Simulation summary

| Crystal | Case | Theory | Remark | Defect diffusivity at 100 °C in charge state +1, as log10(D in cm²/s) | Defect diffusivity at 200 °C in charge state +1, as log10(D in cm²/s) | Defect diffusivity at 300 °C in charge state +1, as log10(D in cm²/s) | Defect diffusivity at 400 °C in charge state +1, as log10(D in cm²/s) |
|---|---|---|---|---|---|---|---|
| H_i in a-In-Ga-Zn-O (In:Ga:Zn = 2:2:1) | sample #5, 168 atoms | r²SCAN + transition-state theory | a learned potential made the glass; the activation energy is too high, to judge by measurements | -15.9 | -12.8 | -10.8 | -9.5 |